Formula	Symmetry	System	Method	Remark	Computed band gap [eV]	lab value
GeBi2S2Te2	Pmm2	-	HSE06	-	0.00	-
CuRbF6	R-3	on the lattice of CsCuF6	r2SCAN+D3(BJ)	-	1.20	-
AlGa3InSb5	Cm	-1.5% uniaxial strain along [1-100]	LDA	-	0.00	-
AuCuSr4Sb2	P4/mmm	on the lattice of Sr4CuAuBi2	HSE06	-	0.44	-
BiCaSe2Br	C2/m	+1.5% biaxial strain in the (001) plane	HSE06	-	2.21	-
Ni4PdCo3	C2/m	+1% biaxial strain in the (100) plane	PBEsol+DMFT	-	0.00	-
InIr4Y2Ge3	P-4m2	-	HSEsol	-	0.00	-
TeAsBr	C2/m	-	PBEsol+D3(BJ)	-	0.24	-
oxygen (O)	I4/mmm	-	HSE06+D3(BJ)	-	0.00	-
delta-vanadium mononitride	-	-	PBEsol+DMFT	-	0.00	band gap 0 eV (NaCl type, a metal, no gap)
Sn2Pb3MgSe6	P3m1	-	PBE0	doubtful	0.86	-
calcium tungsten oxide (CaWO4)	P2/c	-	r2SCAN0	-	6.02	-
ordered Ge0.4Si0.6	Imma	-	HSE06	-	0.99	-
ordered Ta1.5Nb0.5Ru	P-1	-	OFR2	-	0.00	-
Al2Mg2Se5	P-3m1	-	r2SCAN	-	1.91	-
Sc3CrHf3N8	R-3m	-	HSE06	-	0.00	-